{"compound": "SrDyAl3O7", "space_group": "Cmm2", "method": "r²SCAN", "remark": "4f levels left out", "calculated direct band gap [eV]": 5.13}
{"compound": "AuCrSe4", "space_group": "P2/m", "method": "r²SCAN", "stiffness coefficient c11 [GPa]": 73.8, "stiffness coefficient c12 [GPa]": 25.5, "stiffness coefficient c13 [GPa]": 16.3, "stiffness coefficient c22 [GPa]": 133, "stiffness coefficient c23 [GPa]": 29.4, "stiffness coefficient c33 [GPa]": 67.1}
{"compound": "Sc6SnSe4", "space_group": "Cmcm", "method": "r²SCAN", "V/N [Å³ per atom]": 22}
{"compound": "Zr2Cr4Ni3C3", "space_group": "C2/c, no. 15", "method": "r²SCAN", "total magnetic moment per atom [Bohr magnetons per atom]": 0.0}
{"compound": "InGa4Bi", "space_group": "P6/mmm, no. 191", "method": "r²SCAN", "CIELAB lightness": 91, "CIELAB a*": -1, "b* (CIELAB color)": 1, "C*": 2}
{"compound": "C14H14O7Zn", "space_group": "P2_1, no. 4", "method": "r²SCAN+rVV10", "stiffness coefficient c11 [GPa]": 26.3, "stiffness coefficient c12 [GPa]": 9.7, "stiffness coefficient c13 [GPa]": 19.4, "stiffness coefficient c22 [GPa]": 23.1, "stiffness coefficient c23 [GPa]": 11.1, "stiffness coefficient c33 [GPa]": 87.1}
{"compound": "Sr2PtAu3", "space_group": "Pmm2, no. 25", "method": "r²SCAN", "interband ε_2 averaged over 800–2500 nm": 8.6}
{"compound": "RaPH", "space_group": "R3m, no. 160", "method": "r²SCAN+rVV10", "energy spacing of the two uppermost valence bands [eV]": 0.00}
{"compound": "NbNi3Si2", "space_group": "C2/m, no. 12", "method": "r²SCAN", "CIELAB lightness": 76, "CIELAB a*": 0.00, "b* (CIELAB color)": 1, "C*": 1}
{"compound": "RhPt2Zn", "space_group": "P4/mmm, no. 123", "method": "r²SCAN", "per-atom electron population of the occupied Rh(4d) states": 8.4, "rhodium 4d band centre (filled states only, Fermi level at zero) [eV]": -2.37, "per-atom electron population of the occupied Pt(5d) states": 9.0, "platinum 5d band centre (filled states only, Fermi level at zero) [eV]": -3.54, "per-atom electron population of the occupied Zn(3d) states": 10, "zinc 3d band centre (filled states only, Fermi level at zero) [eV]": -7.22}
{"compound": "LaAg", "space_group": "Cmcm, no. 63", "method": "r²SCAN", "per-atom electron population of the occupied La(5d) states": 2.2, "lanthanum 5d band centre (filled states only, Fermi level at zero) [eV]": -1.54, "per-atom electron population of the occupied La(4f) states": 0.1, "lanthanum 4f band centre (filled states only, Fermi level at zero) [eV]": -1.57, "per-atom electron population of the occupied Ag(4d) states": 9.7, "silver 4d band centre (filled states only, Fermi level at zero) [eV]": -5.25}
{"compound": "Ti3Nb2Mo2", "space_group": "C2/m, no. 12", "method": "r²SCAN", "stiffness coefficient c11 [GPa]": 223, "stiffness coefficient c12 [GPa]": 120, "stiffness coefficient c13 [GPa]": 126, "stiffness coefficient c22 [GPa]": 249, "stiffness coefficient c23 [GPa]": 126, "stiffness coefficient c33 [GPa]": 249}
{"compound": "CaO3", "space_group": "Aea2", "method": "r²SCAN", "incompressibility [GPa]": 81}
{"compound": "YAu8Al2", "space_group": "C2/m, no. 12", "method": "r²SCAN", "per-atom electron population of the occupied Y(4d) states": 2.1, "yttrium 4d band centre (filled states only, Fermi level at zero) [eV]": -3.15, "per-atom electron population of the occupied Au(5d) states": 9.7, "gold 5d band centre (filled states only, Fermi level at zero) [eV]": -5.01, "per-atom electron population of the occupied Al(3p) states": 2.5, "aluminum 3p band centre (filled states only, Fermi level at zero) [eV]": -4.45}
{"compound": "GdCrRuO6", "space_group": "Cc, no. 9", "method": "r²SCAN+U shifted to the HSE06 gap", "calculated energy difference ΔE (absorption onset minus band gap) [eV]": 0.04, "optical absorption edge at 10 μm⁻¹ (direct transitions only) [eV]": 2.38, "direct contribution to the absorption coefficient at 589 nm [per μm]": 0.00, "photovoltaic efficiency limit of a 0.5 μm film from direct optical transitions [%]": 17.5}
{"compound": "TaCoIr", "space_group": "P6_3/mmc, no. 194", "method": "r²SCAN", "D(E_F) with spin-orbit interaction [per eV per atom]": 0.58, "atomization energy per atom with SOC [eV atom⁻¹]": 6.62}